{"compound": "LaY₃O₆", "space_group": "C2, monoclinic", "system": "Oᵢ center", "method": "hybrid DFT (HSE06)", "remark": "further charges may be stable", "charge-state transition level (0/-2) referenced to the VBM [eV]": 1.85, "charge-state transition level (0/-2) under the CBM [eV]": 3.34}
{"compound": "Cd2SiAs4", "space_group": "Pnma", "system": "As vacancy, site 4c at 0.1 0.25 0.96", "method": "r²SCAN with HSE06 band edges", "remark": "further charges may be stable", "free-to-bound emission linewidth at 300 K (hole capture in charge state -2) [eV]": 0.23}
{"compound": "SrTiO₃", "system": "Clᵢ migration, tetragonal, 1+ charge state", "method": "RPA+ on HSE06's orbitals", "remark": "In earlier runs, with structures that HSE06 relaxed itself, its barrier was 1.65 eV, so r2SCAN's may not suit this or the later methods; this method missed its lab check", "migration energy for three-dimensional diffusion [eV]": 1.62}
{"compound": "corundum (Al₂O₃)", "system": "B_Al center, in the growth limit that most favours this defect", "method": "r²SCAN with HSE06 band edges", "formation energy with the Fermi level at midgap [eV]": 2.17}
{"compound": "Na3BP2", "space_group": "P21/c", "system": "Si on P's site, site 4e at 0.0 0.72 0.36", "method": "hybrid DFT (HSE06)", "charge-state transition level (+1/0) referenced to the VBM [eV]": 0.33, "charge-state transition level (+1/0) under the CBM [eV]": 2.28, "charge-state transition level (0/-1) referenced to the VBM [eV]": 1.00, "charge-state transition level (0/-1) under the CBM [eV]": 1.61}
{"compound": "Tc3Se4I", "space_group": "P21/c", "system": "Br on I's site, in the growth that favours it most", "method": "r²SCAN+rVV10 with HSE06 band edges", "remark": "Its formation energy is below zero at every Fermi level, so either the crystal takes up this defect in bulk, or a competing phase that would limit it isn't listed", "formation energy at the VBM for charge state 0 [eV]": -0.35}
{"compound": "L10 FePd", "system": "(100) surface plane, terminated by Fe over Pd and, on the other side, terminated by Pd over Fe", "method": "DFT (r2SCAN)", "mean specific surface energy [J/m2]": 1.94, "average isotropic surface stress (positive = tensile) [N/m]": 0.4}
{"compound": "cubic Sc2O3", "space_group": "Ia-3", "system": "S on O's site", "method": "hybrid DFT (HSE06)", "remark": "further charges may be stable", "charge-state transition level (+4/+2) referenced to the VBM [eV]": 1.61, "charge-state transition level (+4/+2) under the CBM [eV]": 4.10, "charge-state transition level (+2/0) referenced to the VBM [eV]": 2.03, "charge-state transition level (+2/0) under the CBM [eV]": 3.69}
{"compound": "Al₃O₃(PO₄)", "space_group": "R3m, rhombohedral", "system": "(11-20) surface plane, terminated by AlO over O, from the bulk band edges", "method": "hybrid DFT (HSE06)", "conduction band minimum below the vacuum level [eV]": 1.58}
{"compound": "LiMg₄Os₂H₁₃", "space_group": "P6₃/mmc, hexagonal", "system": "V_H center, 2b position, fractional coordinates 0, 0, 0.25", "method": "r²SCAN with HSE06 band edges", "remark": "further charges may be stable", "free-to-bound emission linewidth at 300 K (hole capture in charge state 0) [eV]": 0.66}
{"compound": "MnH₂C₆O₄S", "space_group": "C2/c, monoclinic", "method": "r²SCAN+rVV10", "monolayer thickness between outermost atomic centers [Å]": 11.16, "repeat distance per layer in the bulk [Å]": 13.13, "shortest interatomic distance between layers [Å]": 3.19}
{"compound": "Ge", "system": "(Si_Ge–In_Ge) defect complex", "method": "hybrid DFT (HSE06)", "M_tot (q = -1) [Bohr magnetons]": 0}
{"compound": "ZnPdF₆", "space_group": "R-3, rhombohedral", "system": "(0001) surface plane, terminated by a half-occupied layer of Zn over 3 F, from the bulk band edges", "method": "DFT (r2SCAN)", "conduction band minimum below the vacuum level [eV]": 8.03}
{"compound": "ordered Hg₀.₂₅Cd₀.₇₅Cl₂", "space_group": "R-3m, rhombohedral", "system": "Hgᵢ center", "method": "r²SCAN+rVV10 with HSE06 band edges", "remark": "further charges may be stable", "charge-state transition level (+2/+1) referenced to the VBM [eV]": 2.24, "charge-state transition level (+2/+1) under the CBM [eV]": 1.54, "charge-state transition level (+1/0) referenced to the VBM [eV]": 2.38, "charge-state transition level (+1/0) under the CBM [eV]": 1.39}
{"compound": "Ca6Sb2AsP", "space_group": "P21/c", "system": "O on Sb's site", "method": "hybrid DFT (HSE06)", "charge-state transition level (+1/0) referenced to the VBM [eV]": 1.27, "charge-state transition level (+1/0) under the CBM [eV]": 0.43, "charge-state transition level (0/-1) referenced to the VBM [eV]": 1.68, "charge-state transition level (0/-1) under the CBM [eV]": 0.01}
{"compound": "CuGa₀.₂₅Fe₀.₇₅S₂", "space_group": "I-42d, tetragonal", "system": "randomly mixed alloy", "method": "DFT (r2SCAN)", "average nearest-neighbor distance d(Ga–S) [Å]": 2.29, "average nearest-neighbor distance d(Fe–S) [Å]": 2.26}